Simulation summary

rev-vdW-DF2 gives the reaction cyclo[CCCHCHCH]* → CCHCHCHC* on Al-terminated D023-ZrAl3(110) a breaking C–C bond length in the transition state of 2.25 angstrom, an absolute value of the transition-state imaginary frequency, frozen slab of 281 cm-1, a q_Bader(ads) at the TS of -2.69 e and a ZPE difference between transition state and initial state of -0.05 eV. HSE06 on r2SCAN geometries predicts that an O atom (neighbours Ga at 1.92 Å (which has 5 O), Ga at 1.94 Å (3 O), Zn at 2.02 Å (4 O), Zn at 2.05 Å (4 O); 2.94 Å from the defect) at an O vacancy holding one H (charge +1; as H on metal; the missing O was bonded to 2 Ga and 2 Zn; nearest metals Ga at 2.2 Å, Zn at 2.4 Å, Ga at 2.4 Å, Zn at 2.6 Å and Ga at 3.5 Å) in amorphous GaZnO_x (Ga/Zn = 2/1) (remark: such values missed their lab check; a learned potential made the glass) has a ¹⁷O NMR quadrupolar coupling parameter C_Q of -3.00 MHz and an asymmetry ηQ of the quadrupole coupling tensor of 0.36. HSE06 hybrid DFT gives a Si dangling bond (backed by three Si) with added OH near the interface of Si2N2O on Si(001) (1.0 Å into the Si from interface 2) (remark: one site in one model; the site was built around H, so may be tight; a lower structure may be missing; its depth differs with its charge; not checked against measurements) an OH-radical binding energy (bound if >0), q = 0 before and after binding of 4.22 eV, a binding energy relative to the gas-phase OH radical (positive when bound), Fermi energy at the VBM of Si of 4.22 eV, a passivation energy relative to a free OH radical (positive for binding), mid-gap Fermi level in Si of 4.22 eV and a binding energy relative to an isolated OH radical (positive if bound), EF at the Si conduction-band minimum of 4.03 eV. harmonic transition-state theory on optB88-vdW//rev-vdW-DF2 predicts that Al(C2H5)2Cl* → Al(C2H5)Cl* + C2H5* on the Al/Cu-terminated η2-CuAl(001) surface, indexed with b < c < a (remark: the same calculation in rev-vdW-DF2 missed its lab check on barriers; no saddle was found on the path) has a log10 k_fwd (s⁻¹) at 200 °C of 12.6, a log10 k_fwd (s⁻¹) at 300 °C of 12.8, a log10 k_fwd (s⁻¹) at 400 °C of 13.0, a common logarithm of the rate constant of the back reaction in s⁻¹ per site, at 300 °C and unit coverages of 9.9 and a log10 of the reaction probability per incident gas molecule at 300 °C of 0.0.